formula, case, theory, remark, "core-level C 1s binding energy (from the Fermi level, calibrated to one measured line) [eV]"
Ru(0001) (clean surface), "C atom (in C8H10O2Ru; bonded to 3 C and Ru; one of 2 alike) of the adsorbed product of the step Ru(dmbd)(CO)3 → Ru(dmbd)(CO)2* + CO* (dmbd = 2,3-dimethylbutadiene), coverage = 0.99/nm2", r2SCAN ΔSCF on r2SCAN+rVV10 geometries, "its lab check passed, but had no case like this; the product may have lower forms; a charge-transfer final state, so the main line may lie higher", 284.59